Q: What does OFR2 give for Ru₅CoNi₂ (space group #139) (external pressure of 16 GPa)?
A: The magnetic moment is 0.21 μB/atom.

Task: estimate the B1WC result for Ag₂AlFeCl₆I₂ (space group #1) (FM ordering).
Answer: largest spin moment on one atom 3.853 μB

Task: estimate the LDA result for Ag₂CuAsSe₄ (space group #40) (remark: doubtful: it includes the strain energy of another functional's geometry).
Answer: energy relative to the I-4 order 46.68 meV/atom

Task: estimate the r2SCAN result for WTi₃O₈ (space group #71) (+2.4% (001) biaxial strain, out-of-plane dimension fixed) (remark: doubtful: the average over energy may be far from the value at the Fermi level itself, and can even change the other way).
Answer: density of states within about 0.4 eV of the Fermi level 0.398 states/eV per atom

Task: estimate the HSEsol result for Rb₂PbBr₂I₂ (space group #139).
Answer: electron effective mass 0.25 m_e

Q: What does PBEsol give for Hf2Mn4Al3 (space group P-3m1) (on the lattice of Ti2Mn4Al3)?
A: The density of states within about 0.2 eV of the Fermi level is 0.642 states/eV per atom, the spin polarisation near the Fermi level is -86.74 %, the largest spin moment on one atom is 1.205 μB, the magnetocrystalline anisotropy (positive for an easy axis) is 0.178 meV/atom, the magnetocrystalline anisotropy per volume (positive for an easy axis) is 2.244 MJ/m³ and the orbital moment of the most magnetic element is 0.011 μB.

Q: What does PBEsol give for Ce₂AsCl₂I (space group #99) (under uniaxial strain of +3% in the [001] direction)?
A: The volume is 25.2 Å³/atom.

Task: estimate the r²SCAN+D3(BJ)-ATM result for C₁₈H₈N₄O₂ (space group #12) (under uniaxial strain of +2% in the [100] direction) (remark: doubtful).
Answer: electron effective mass 1.47 m_e